Computed values

Crystal  Symmetry  Case  Functional  Remark  Result
Zr2HS3Br3  Cm  -  r²SCAN+rVV10  -  ΔEf -1.39 eV per atom
Bi2GeTe4  P-3m1, no. 164  -  r²SCAN+rVV10  -  minimum optical phonon frequency at q = 0 27 cm⁻¹; highest zone-centre phonon wavenumber with the longitudinal-optical (LO) correction 157 cm⁻¹; mean infrared-active phonon frequency 40 cm⁻¹
Be3Al3C3N  R3m  temperature: 300  r2SCAN meta-GGA  -  r2SCAN BTE 4ph share of heat-carrying phonon scattering at T = 300 K 3 %; phonon mean free path at which the normalized cumulative κL reaches 0.5 (BTE with r2SCAN, T = 300 K) 63.3 nm
BaGa  Pm-3m, no. 221  -  r2SCAN meta-GGA  -  maximum local moment m_max 0.56 μ_B; magnetization 0.00 T; unsigned degree of spin polarisation at EF 0.0 %; energy of the lowest non-ferromagnetic order relative to the ferromagnetic state -39 meV per magnetic atom
rhombohedral BTO  -  -  r2SCAN meta-GGA  -  −ΔE_rxn with H2O(s) 0.00 eV per molecule
Li2RhF  R-3m, no. 166  -  DFT (PBEsol)  -  ρ(300 K) for 8 nm × 8 nm wire 14.8 μΩ cm
SnNb2O6  C2/c  -  HSE06 hybrid DFT  -  computed smallest direct gap 2.57 eV
Mo3Te2O15  Cc, no. 9  -  r2SCAN meta-GGA  -  ΔEf -1.60 eV per atom
Na2PdH6  Fm-3m, no. 225  temperature: 300, doping: 20  scattering in proportion to the density of states in r²SCAN with spin-orbit coupling  -  Seebeck coefficient at 300 K and an electron concentration of 10²⁰ cm⁻³ with a scattering rate proportional to the density of states -82 uV/K; p-type Seebeck coefficient S (10²⁰ cm⁻³, 300 K, DOS-proportional scattering) 344 uV/K
TlSn2Se2Cl  Pmn21  -  optB86b-vdW  -  calculated density 6.17 g cm⁻³; energy above the convex hull of competing phases 23 meV atom⁻¹
CsY3Zn4Se2  R-3m, no. 166  -  r2SCAN meta-GGA  -  charge-current spin polarization Pj (majority spin positive) 0.0 %; lowest plasma frequency ωp along any direction 0.36 eV; largest principal plasma frequency 2.72 eV; electron mean free path–resistivity product λρ_0 43.0 10⁻¹⁶ Ω m²; ρ × λ (best axis) 29.2 10⁻¹⁶ Ω m²; highest ρλ among the transport axes 777.5 10⁻¹⁶ Ω m²
Tl2SnCl6  Fm-3m  -  r²SCAN+rVV10  -  ΔEf -1.31 eV per atom
K3SbS4 (potassium thioantimonate)  Cmc21, no. 36  -  r²SCAN, of the electrons alone, at long wavelengths  -  refractive index 1.897; optical anisotropy Δn 0.017
Li3Ni4FeO8  I4/mmm, no. 139  -  r²SCAN+U  the magnetic order is undecided  magnetization M 0.44 μ_B/atom
TaW3N  P4/nmm, no. 129  -  r2SCAN meta-GGA  -  ΔEf -0.49 eV per atom
YInSe2  R-3m  -  r2SCAN meta-GGA  -  ΔEf -1.51 eV per atom
S3O8  P1, no. 1  gap: G0W0  the Bethe-Salpeter equation (on r²SCAN's bands)  -  S1 exciton binding energy (BSE) 3.298 eV; splitting between the lowest singlet and the lowest bright exciton 0.000 meV; energy of the first non-dark singlet exciton relative to the lowest singlet 0.000 meV; total oscillator strength of the lowest bright exciton 0.46 per nm³; oscillator strength f of the lowest-energy bright exciton, maximized over light polarization 1.4 per nm³; E(S1) − E(T1) 1061.8 meV
CaBi2  Cmcm, no. 63  -  r²SCAN+rVV10  -  solar-weighted absorptance of a planar surface 35 %; plasmonic quality factor −ε1/ε2 at 633 nm 0.29; reflectance (633 nm) 61 %; visible light transmission (VLT) at 10 nm film thickness 26 %; ΔR between polarizations at 633 nm 13 points
Mg3In2B2  P-6m2  -  DFT (PBEsol)  -  ρ(300 K) for 8 nm × 8 nm wire 15.1 μΩ cm
AlGe2Se  P-3m1, no. 164  -  r²SCAN+rVV10  -  mean atomic volume 23.9 Å³/atom
BaAuSn3  P4/nmm, no. 129  -  DFT (PBEsol)  -  logarithmic average phonon frequency ω_log 6.9 meV; London magnetic penetration depth of the defect-free crystal 56 nm; clean-limit coherence length 6736 nm; λ × mean-squared phonon energy 34 meV²
rhombohedral LAO  -  -  r2SCAN meta-GGA  -  inverse absorption coefficient α⁻¹ at 30.4 nm from time-dependent density functional theory 22.4 nm; inverse absorption coefficient α⁻¹ at 58.4 nm from time-dependent density functional theory 7.3 nm; 30.4 nm reflectivity calculated with time-dependent DFT 2.09 %; 58.4 nm reflectivity calculated with time-dependent DFT 8.7 %
NiPdAs4  P21/c, no. 14  -  r²SCAN+rVV10  -  charge-current spin polarization Pj (majority spin positive) 0.0 %; vF 4.01 10⁵ m/s; lowest plasma frequency ωp along any direction 2.08 eV; electron mean free path–resistivity product λρ_0 42.9 10⁻¹⁶ Ω m²; ρ × λ (best axis) 40.4 10⁻¹⁶ Ω m²; highest ρλ among the transport axes 47.5 10⁻¹⁶ Ω m²
Sr2NiH6  I4/mmm, no. 139  -  r2SCAN meta-GGA  -  calculated density 3.90 g cm⁻³; cohesive energy per atom 3.00 eV per atom